Calculated properties

- Ga<sub>4</sub>Al<sub>2</sub>BAs<sub>7</sub> in R3m: DFT-r2SCAN lowest optical phonon frequency at Γ (imaginary shown as negative) 38.99 cm⁻¹, orientation-averaged phonon thermal conductivity at 300 K 17.47 W/m·K, κ<sub>L</sub> perpendicular to c at 300 K 18.67 W/m·K, κ<sub>l</sub>,avg (300 K, no isotope scattering) 17.69 W/m·K
- Hf<sub>2</sub>S<sub>3</sub>Se in Pm, ε<sub>biax</sub> = -0.75% in the (100) plane: r²SCAN+D3(BJ) lowest optical phonon frequency at Γ (imaginary shown as negative) 60.17 cm⁻¹
- LuBiO<sub>2</sub>I<sub>2</sub> in P4mm: SevenNet-l3i5+D3(BJ) (machine-learned potential) lowest optical phonon frequency at Γ (imaginary shown as negative) 42.56 cm⁻¹
- Ti<sub>6</sub>HfV<sub>2</sub>In<sub>3</sub> in Cmmm: DFT-PBEsol lowest optical phonon frequency at Γ (imaginary shown as negative) -39.38 cm⁻¹
- tantalum monoarsenide in I4<sub>1</sub>md: DFT-HSE06 lowest optical phonon frequency at Γ (imaginary shown as negative) 127.9 cm⁻¹
- NiCo<sub>3</sub> in Pmmm: DFT-r2SCAN lowest optical phonon frequency at Γ (imaginary shown as negative) 143.4 cm⁻¹
- TiCo<sub>2</sub>P<sub>2</sub> in P-3m1: DFT-PBEsol lowest optical phonon frequency at Γ (imaginary shown as negative) 180.9 cm⁻¹, phonon contribution to the basal-plane electrical resistivity at 300 K 32.95 μΩ-cm, c-axis ρ<sub>e</sub>-ph at 300 K 25.48 μΩ-cm, electron-phonon interaction constant lambda 0.417, electron mean free path at 300 K 4.225 nm
- Si<sub>2</sub>Ge<sub>3</sub>C in Imm2, ε<sub>biax</sub> = +0.5% in the (001) plane: MACE-MPA-0 (machine-learned potential) lowest optical phonon frequency at Γ (imaginary shown as negative) 100.3 cm⁻¹